a single Nb adatom on W(100) by transition-state theory on RPBE with r2SCAN+rVV10's prefactor (remark: the same calculation in r2SCAN+rVV10 missed its lab check on barriers) -> k_hop,2 per path, second-easiest direction (T = 25 °C) 4.7e-23 s⁻¹, k_hop,2 per path, second-easiest direction (T = 100 °C) 5.1e-16 s⁻¹, k_hop,2 per path, second-easiest direction (T = 250 °C) 5.3e-08 s⁻¹, k_hop,2 per path, second-easiest direction (T = 400 °C) 0.0015 s⁻¹
a single Na adatom on Si(100)-(2×1), with one OH and one H on each dimer, and every OH on the same side of the row by transition-state theory on rev-vdW-DF2 with r2SCAN+rVV10's prefactor (remark: the same calculation in r2SCAN+rVV10 missed its lab check on barriers; a lower route may have been missed) -> k_hop,2 per path, second-easiest direction (T = 25 °C) 0.0047 s⁻¹, k_hop,2 per path, second-easiest direction (T = 100 °C) 4.4 s⁻¹, k_hop,2 per path, second-easiest direction (T = 250 °C) 10000 s⁻¹, k_hop,2 per path, second-easiest direction (T = 400 °C) 780000 s⁻¹
isolated Pd adatom on clean anatase TiO2(101) by transition-state theory on HSE06//r2SCAN+rVV10 with r2SCAN+rVV10's prefactor (remark: the same calculation in r2SCAN+rVV10 missed its lab check on barriers; only a scale, as the barrier is under 3 kT) -> k_hop,2 per path, second-easiest direction (T = 25 °C) 4.5e+12 s⁻¹, k_hop,2 per path, second-easiest direction (T = 100 °C) 5.2e+12 s⁻¹, k_hop,2 per path, second-easiest direction (T = 250 °C) 6.2e+12 s⁻¹, k_hop,2 per path, second-easiest direction (T = 400 °C) 6.8e+12 s⁻¹
single F adatom on the bare wurtzite ZnO(10-10) surface by transition-state theory on HSE06//r2SCAN+rVV10 with r2SCAN+rVV10's prefactor (remark: the same calculation in r2SCAN+rVV10 missed its lab check on barriers; the program warned about an electronic state) -> k_hop,2 per path, second-easiest direction (T = 25 °C) 3.7e-09 s⁻¹, k_hop,2 per path, second-easiest direction (T = 100 °C) 6.9e-05 s⁻¹, k_hop,2 per path, second-easiest direction (T = 250 °C) 5.1 s⁻¹, k_hop,2 per path, second-easiest direction (T = 400 °C) 2600 s⁻¹
one Ni adatom on the Cu(110) surface biaxially compressed by 1.5% by transition-state theory on PBEsol with r2SCAN+rVV10's prefactor (remark: not checked against measurements) -> k_hop,2 per path, second-easiest direction (T = 25 °C) 1.2e-18 s⁻¹, k_hop,2 per path, second-easiest direction (T = 100 °C) 1.7e-12 s⁻¹, k_hop,2 per path, second-easiest direction (T = 250 °C) 1.7e-05 s⁻¹, k_hop,2 per path, second-easiest direction (T = 400 °C) 0.14 s⁻¹
H monomer on bare RuAl(110) by transition-state theory on r2SCAN+rVV10 with rev-vdW-DF2's prefactor (remark: this method missed its lab check on barriers; the program warned about an electronic state; the slab's magnetism may be an artefact) -> k_hop,2 per path, second-easiest direction (T = 25 °C) 100 s⁻¹, k_hop,2 per path, second-easiest direction (T = 100 °C) 17000 s⁻¹, k_hop,2 per path, second-easiest direction (T = 250 °C) 6.2e+06 s⁻¹, k_hop,2 per path, second-easiest direction (T = 400 °C) 1.7e+08 s⁻¹
Os monomer on bare AlN(10-10) by transition-state theory on r2SCAN+rVV10 (remark: this method missed its lab check on barriers; assumes that the spin changes freely along the path; functionals disagree on its spin) -> k_hop,2 per path, second-easiest direction (T = 25 °C) 9.8e-10 s⁻¹, k_hop,2 per path, second-easiest direction (T = 100 °C) 2.4e-05 s⁻¹, k_hop,2 per path, second-easiest direction (T = 250 °C) 2.5 s⁻¹, k_hop,2 per path, second-easiest direction (T = 400 °C) 1500 s⁻¹
a single Na adatom on bare GaN(10-10) by transition-state theory on rev-vdW-DF2 (remark: the same calculation in r2SCAN+rVV10 missed its lab check on barriers; the prefactor is assumed, and may be tenfold off) -> k_hop,2 per path, second-easiest direction (T = 25 °C) 0.060 s⁻¹, k_hop,2 per path, second-easiest direction (T = 100 °C) 49 s⁻¹, k_hop,2 per path, second-easiest direction (T = 250 °C) 110000 s⁻¹, k_hop,2 per path, second-easiest direction (T = 400 °C) 8.7e+06 s⁻¹